DFT results

We ran r2SCAN + spin-orbit coupling on BaSrZnP2 [No. 36] (remark: The undoped crystal's own electrons and holes change the coefficient by 10 μV/K or more up to 10¹⁸ per cm³ at 900 K, and the second set's often at heavier doping and lower temperature too. Those values hang on the gap, and on giving electrons and holes the same relaxation time. r2SCAN usually makes a gap too narrow. HSE06 gives these bands a gap of 1.28 eV) and found that its intrinsic Seebeck coefficient at 600 K is -206 μV/K and its intrinsic Seebeck coefficient at 900 K is -173 μV/K.